First-principles data

At the r2SCAN+rVV10 level, Sb4SiTe7 (P-3m1) shows an elastic constant C11 of 83.2 GPa, an elastic constant C12 of 18.5 GPa, an elastic constant C13 of 19.8 GPa, an elastic constant C33 of 38.9 GPa, an elastic constant C44 of 24.1 GPa and an elastic constant C14 of 11.6 GPa.
According to r2SCAN, Y3Co6Al2 (#229) has a local magnetic moment on Y of -0.13 μB, a local magnetic moment on Co of 1.41 μB and a local magnetic moment on Al of -0.07 μB.
At the r2SCAN level, LiSrScF6 (P-31c) shows a hole effective mass in the ab plane of 23 m0 and a hole mass parallel to the c-axis of 16 m0.
According to r2SCAN, AgInTiS3 (#63) has an energy above hull (E_hull) of 97 meV/atom, a cohesive energy per atom of 4.04 eV/atom and a mass per unit volume of 4.70 g/cm^3.
At the r2SCAN+U+rVV10 level, CsMgFe2I8 (P1) shows an average partial charge on cesium by Bader partitioning of 0.85 e, an average partial charge on magnesium by Bader partitioning of 1.67 e, an average partial charge on iron by Bader partitioning of 1.08 e and an average partial charge on iodine by Bader partitioning of -0.59 e.
At the r2SCAN level, YMn4Ga8 (#139) shows a largest local spin moment inside an integration sphere of 3.27 μB and an energy of the lowest competing magnetic order relative to the lowest altermagnetic order of -37 meV per magnetic atom.
According to r2SCAN+rVV10, NaLaZnTe3 (Cmcm) has a size of the La NMR quadrupolar coupling CQ of 28.5 MHz, a highest NQR transition frequency for La of 6.10 MHz, an electric field gradient Vzz at Zn of -2.65 ×10²¹ V/m², a Zn quadrupolar asymmetry parameter ηQ of 0.55, a size of the Zn NMR quadrupolar coupling CQ of 7.82 MHz and a highest NQR transition frequency for Zn of 2.23 MHz.
At the r2SCAN level, Sr2GaAl2 (#12) shows an imaginary part of the dielectric constant due to interband transitions at 0.5 eV of 40, an imaginary part of the dielectric constant due to interband transitions at 0.75 eV of 24, an imaginary part of the dielectric constant due to interband transitions at 1 eV of 20, an imaginary part of the dielectric constant due to interband transitions at 1.25 eV of 20, an imaginary part of the dielectric constant due to interband transitions at 1.5 eV of 19 and an imaginary part of the dielectric constant due to interband transitions at 2 eV of 13.